At the r2SCAN+rVV10 level, ordered Cd₀.₂Zn₀.₈Se (I4̄, no. 82) shows an average volume per atom of 23.5 Å³ per atom.
According to r2SCAN+rVV10, Sc₃CuGa₂ (P3̄m1, no. 164) (remark: 51% if the elements aren't told apart) has a percentage of total facet area from the dominant form in the equilibrium morphology of 30 %.